r2SCAN+rVV10 run on CoCp(CO)2 adsorbed on Si(111), with one H on each top Si atom, molecular adsorption, coverage 0.87 nm⁻² finished: minimum non-bonding separation of adsorbate Co from surface H = 3.31 Å, largest Δd(Co-C) on adsorption = -0.037 Å, largest adsorption-induced change in C-C bond length = -0.037 Å